Simulation summary

With HISS, we obtain for a (110) slab of vanadium mononitride (VN) (I41md) (5.6 Å film) (remark: doubtful: it includes the strain energy of another functional's geometry) a surface formation energy of 3.35 J m-2.
Calculations on the (11-20) surface of Hf4AlC2Te (P-6m2) (5.0 Å film) with r2SCAN yield a surface formation energy of 1.94 J m-2.
Calculations on a (11-20) slab of Al3CuNi (R3m) (5.5 Å film) with SevenNet-0 (machine-learned potential) yield a surface formation energy of 1.20 J m-2.
With r2SCAN, we obtain for a (101) slab of NiPd5 (P4/mmm) (10.6 Å film) a surface formation energy of 1.77 J m-2.